Simulation summary

Q: What does PET-OMat-S (machine-learned potential) give for ZnSnF₆ [#148] ((0001) in-plane biaxial strain of +3%, no out-of-plane cell relaxation)?
A: The energy relative to the unstrained cell is 2.678 meV/atom and the mean in-plane stress, positive in tension is 0.954 GPa.

Q: What does GFN1-xTB (tight binding) give for SiGe [#186] ((101̄0) biaxial strain, ε = +0.5%)?
A: The energy relative to the unstrained cell is 0.525 meV/atom and the mean in-plane stress, positive in tension is 0.722 GPa.

Task: estimate the SevenNet-0 (machine-learned potential) result for BaRh₂Mg₃ [#191] (remark: doubtful: it relaxed to a cell whose proportions differ from the given one's by over 8%).
Answer: elastic constant C44 40.98 GPa, Poisson's ratio (Hill average) 0.329, longitudinal speed of sound in a polycrystal 4.325 km/s, transverse speed of sound in a polycrystal 2.185 km/s and elastic Debye temperature 258.7 K

Task: estimate the HSE06 hybrid DFT result for V₆IrGa [#200].
Answer: bulk modulus 232 GPa

Task: estimate the mBEEF result for TaVIr₁₀ [#12].
Answer: volume 13.8 Å³ per atom

Task: estimate the HSE06 hybrid DFT result for beta-Bi₂Ti₄O₁₁ ((001) biaxial strain, ε = -2%).
Answer: theoretical band gap 3.62 eV
Measurements on unstrained Bi2Ti4O11 (monoclinic, C2/c) find an optical gap of 3.24 eV (powder, UV-Vis diffuse reflectance).

Task: estimate the r2SCAN meta-GGA result for InGaAlN₃ [#8] ((010) biaxial strain, ε = -0.8%).
Answer: lattice constant a 10.76 Å, lattice constant b 3.264 Å, lattice constant c 4.592 Å, density 5.771 g/cm³, mean distance to the nearest neighbour 1.932 Å and shortest distance from Al to its first shell of neighbours 1.867 Å

Task: estimate the TM result for Sr₂Fe₂OS₂Cl₂ [#139] (remark: doubtful: it includes the strain energy of another functional's geometry).
Answer: energy of formation -1.54 eV per atom

Q: What does PET-OMAD-S (machine-learned potential) give for Pd₃In [#221] (remark: without LO-TO splitting)?
A: The top optical phonon is 201 cm⁻¹.

Q: What does SG4 give for InGa2P2Sb [Cm]?
A: The volume is 24.4 Å³ per atom.

Task: estimate the mBEEF result for ZrTiMoN₃ [#149].
Answer: density of states within about 0.4 eV of the Fermi level 0.412 states/eV per atom

Task: estimate the r2SCAN meta-GGA result for TiZrV₂Si₂ [#107].
Answer: density of states within about 0.2 eV of the Fermi level 0.516 states/eV per atom